Calculated properties

Formula, Symmetry, Method, Remark, Maximum local magnetic moment [μ_B], Saturation magnetization [T], Absolute value of the spin polarization at E_F [%], Ferromagnetic stabilization energy relative to the lowest competing magnetic order [meV per magnetic atom]
Li3Cr2O5, No. 2, r²SCAN+U, the magnetic order is undecided, 2.20, 0.69, 100, 4